r2SCAN+rVV10 run on Zr3BiTe (P21/m) finished: mean ε2 over 800–2500 nm (interband only, no Drude term) = 30
DFT (r2SCAN) run on tetragonal NbRhPtCu (I-4m2) finished: mean ε2 over 800–2500 nm (interband only, no Drude term) = 20
DFT (r2SCAN) run on LaScCu2Sn2 (P-3m1) finished: mean ε2 over 800–2500 nm (interband only, no Drude term) = 21
DFT (r2SCAN) run on LaPd4Ga2 (P42/mnm) finished: mean ε2 over 800–2500 nm (interband only, no Drude term) = 39
DFT (r2SCAN) run on orthorhombic HfTaB3 (Cmcm) finished: mean ε2 over 800–2500 nm (interband only, no Drude term) = 34
DFT (r2SCAN) run on orthorhombic Au3In (Pmmn) finished: mean ε2 over 800–2500 nm (interband only, no Drude term) = 16
DFT (r2SCAN) run on Sr2Mg6Ge3 (P-62m) finished: mean ε2 over 800–2500 nm (interband only, no Drude term) = 18
DFT (r2SCAN) run on Cs2Mg5Sn3 (I4/mmm) finished: mean ε2 over 800–2500 nm (interband only, no Drude term) = 6.2